With transition-state theory on optB88-vdW//r2SCAN+rVV10 (no better than guessing on published processes), we obtain for the initial uptake of SiH3(NSi2H6) after the inhibitor aniline (100 Pa; a layer with a one-molecule gap in each cell wherever it stays) on pristine W(110) compared with an amorphous Si$_3$N$_4$ surface carrying 4.3 NH$_2$ and 4.3 NH groups per nm² (precursor at 10 Pa) (remark: r2SCAN+rVV10 missed its lab check on sticking probabilities; first steps on ideal surfaces, not a film's selectivity; one patch of a glass that a learned potential made; the slab has a lower form; this approach missed its lab check on selectivity; uptake on Si3N4 may be too low; uptake on W(110) may be too high) a log10(R_W(110)/R_Si$_3$N$_4$) for uptake at 150 °C of 8.4, a log10(R_W(110)/R_Si$_3$N$_4$) for uptake at 250 °C of 7.8 and a log10(R_W(110)/R_Si$_3$N$_4$) for uptake at 350 °C of 7.4.